FePd4Au3 (P4/mmm) by r²SCAN => optical absorption per unit volume of a small spherical particle in water between 400 and 700 nm 17 μm²/μm³, optical absorption per unit volume of a small spherical particle in water between 700 and 1350 nm 3.5 μm²/μm³
Cu<sub>4</sub>GaP<sub>10</sub> (R3m, #160) by r²SCAN => bulk modulus B 87 GPa
La<sub>6</sub>AgAu<sub>5</sub> (Immm, #71) by r²SCAN => Re ε<sub>r</sub> at 633 nm wavelength -4.3, imaginary permittivity ε″ at 633 nm 17
Cd(IO3)2 (P212121) by r²SCAN with spin–orbit coupling => SOC-induced valence-band spin splitting 15 meV, spin-orbit-induced spin splitting in the conduction band 40 meV, conduction-band spin-splitting coefficient α 0.46 eV Å
Cu3Sb (Fm-3m) by r²SCAN => DOS at E<sub>F</sub> with SOC 0.25 per eV per atom
V<sub>4</sub>Rh<sub>5</sub>In (P4/mmm, #123) by r²SCAN => imaginary dielectric function ε<sub>2</sub> (interband only) at 3 eV 22, imaginary dielectric function ε<sub>2</sub> (interband only) at 5 eV 8.9
CsKPdBr<sub>4</sub> (Pmmm, #47) by r²SCAN+rVV10 => cell volume per atom 36.7 A^3/atom
C<sub>17</sub>H<sub>14</sub>ClFN<sub>2</sub>O (P-1, #2) by r²SCAN+rVV10 => energy separation ΔE to the next valence band 0.03 eV